* monoclinic hafnium oxide, palladium replacing hafnium (Pd_Hf), net spin 0 μB at charge 0 and 1 μB at charge -1: HISS (remark: such barriers missed their lab check, and real ones can be far lower) activation barrier for capture of an electron at charge 0, Marcus model 1.22 eV
* 4H-SiC in P63mc, Cl on C's site next to a vacancy of C, on the hexagonal site of C and the hexagonal site of C, net spin 0 μB at charge +1 and 1 μB at charge 0: hybrid DFT (HSE06) (remark: such barriers missed their lab check, and real ones can be far lower) activation barrier for capture of an electron at charge +1, Marcus model 0.00 eV, Marcus hole-capture barrier, q = 0 1.70 eV
* diamond cubic silicon in Fd-3m, no. 227, substitutional carbon adjacent to substitutional zinc (C_Si–Zn_Si), net spin 2 μB at charge 0 and 1 μB at charge -1: DD-r2SCAN (remark: the spin is unsure; such barriers missed their lab check, and real ones can be far lower) activation barrier for capture of an electron at charge 0, Marcus model 0.84 eV, Marcus hole-capture barrier, q = -1 0.07 eV
* wurtzite gallium nitride, manganese replacing gallium (Mn_Ga), net spin 3 μB at charge +1 and 4 μB at charge 0: HISS (remark: such barriers missed their lab check, and real ones can be far lower) activation barrier for capture of an electron at charge +1, Marcus model 2.38 eV, Marcus hole-capture barrier, q = 0 0.01 eV
* α-germanium, substitutional nitrogen adjacent to a single vacancy (N_Ge–V_Ge), net spin 1 μB at charge 0 and 0 μB at charge -1: hybrid DFT (HSE06) (remark: the spin is unsure; depends on the cell's size; such barriers missed their lab check, and real ones can be far lower) Marcus hole-capture barrier, q = -1 0.00 eV
* B1 magnesium oxide, phosphorus replacing oxygen (P_O), net spin 0 μB at charge +3 and 1 μB at charge +2: DFT (r2SCAN) (remark: it has rearranged away from the named sites; a lower electronic state was found; one charge is never the lowest (negative U); the carrier changes its orbital on the way; one vibration describes it poorly; such barriers missed their lab check, and real ones can be far lower) activation barrier for capture of an electron at charge +3, Marcus model 0.21 eV, classical barrier to hole trapping by the defect in charge state +2, from configuration-coordinate curves 0.45 eV, Marcus hole-capture barrier, q = +2 0.15 eV
* β-silicon nitride, interstitial platinum (Pt_i), net spin 1 μB at charge +1 and 0 μB at charge 0: hybrid DFT (HSE06) (remark: other motions may carry the capture; the carrier changes its orbital on the way; one vibration describes it poorly; such barriers missed their lab check, and real ones can be far lower) activation barrier for capture of an electron at charge +1, Marcus model 1.43 eV
* IGZO (InGaZnO4) in P2/m, no. 10, interstitial nitrogen (N_i), with its cations ordered, net spin 0 μB at charge +3 and 1 μB at charge +2: hybrid DFT (HSE06) (remark: an unsure charge correction; such barriers missed their lab check, and real ones can be far lower) activation barrier for capture of an electron at charge +3, Marcus model 0.07 eV, classical barrier to hole trapping by the defect in charge state +2, from configuration-coordinate curves 0.04 eV, Marcus hole-capture barrier, q = +2 0.04 eV
* beta-gallium oxide in C2/m, no. 12, vacancy on the gallium sublattice (V_Ga), on the Ga site with 4 O neighbours at a mean 1.84 Å, net spin 2 μB at charge -1 and 1 μB at charge -2, in a metastable form at charge -2: DFT (r2SCAN) (remark: one charge is never the lowest (negative U); the carrier changes its orbital on the way; the host also self-traps holes; such barriers missed their lab check, and real ones can be far lower) Marcus hole-capture barrier, q = -2 0.08 eV
* alpha-quartz silica in P3221, no. 154, gallium replacing silicon (Ga_Si), net spin 1 μB at charge 0 and 0 μB at charge -1: DD-r2SCAN (remark: such barriers missed their lab check, and real ones can be far lower) Marcus hole-capture barrier, q = -1 0.29 eV
* ordered Hf0.5Zr0.5O2 in Pc, no. 7, vacancy on the zirconium sublattice (V_Zr), net spin 0 μB at charge 0 and 1 μB at charge -1: hybrid DFT (HSE06) (remark: the same atoms are lower as another defect; a lower electronic state was found; one vibration describes it poorly; the host also self-traps holes; from an extrapolated curve; such barriers missed their lab check, and real ones can be far lower) Marcus hole-capture barrier, q = -1 0.26 eV
* rutile titanium dioxide in P42/mnm, no. 136, silver replacing titanium (Ag_Ti), net spin 0 μB at charge +1 and 1 μB at charge 0: DFT (r2SCAN) (remark: the same atoms are lower as another defect; depends on the cell's size; such barriers missed their lab check, and real ones can be far lower) activation barrier for capture of an electron at charge +1, Marcus model 0.65 eV
* zinc-blende gallium phosphide, oxygen replacing phosphorus (O_P), net spin 0 μB at charge +1 and 1 μB at charge 0: HISS (remark: other motions may carry the capture; this level is far from its measurements; such barriers missed their lab check, and real ones can be far lower) activation barrier for capture of an electron at charge +1, Marcus model 0.13 eV
* m-zirconia, tellurium replacing oxygen (Te_O), on the O site with 3 Zr neighbours at a mean 2.09 Å, net spin 0 μB at charge +8 and 1 μB at charge +7: HISS (remark: it has rearranged away from the named sites; one charge is never the lowest (negative U); an unsure charge correction; one vibration describes it poorly; other motions may carry the capture; such barriers missed their lab check, and real ones can be far lower) activation barrier for capture of an electron at charge +8, Marcus model 0.15 eV
* bixbyite indium oxide, phosphorus replacing oxygen (P_O), net spin 1 μB at charge +4 and 0 μB at charge +3: hybrid DFT (HSE06) (remark: it has rearranged away from the named sites; one charge is never the lowest (negative U); one vibration describes it poorly; such barriers missed their lab check, and real ones can be far lower) activation barrier for capture of an electron at charge +4, Marcus model 0.02 eV
* α-alumina, interstitial gold (Au_i), net spin 1 μB at charge +2 and 0 μB at charge +1: DD-r2SCAN (remark: the same atoms are lower as another defect; it has rearranged away from the named sites; such barriers missed their lab check, and real ones can be far lower) Marcus hole-capture barrier, q = +1 0.83 eV
* zinc-blende Si0.5Ge0.5, platinum replacing silicon (Pt_Si), an ordered alloy, net spin 2 μB at charge 0 and 1 μB at charge -1: DD-r2SCAN (remark: the same atoms are lower as another defect; the spin is unsure; other motions may carry the capture; the carrier changes its orbital on the way; such barriers missed their lab check, and real ones can be far lower) activation barrier for capture of an electron at charge 0, Marcus model 0.16 eV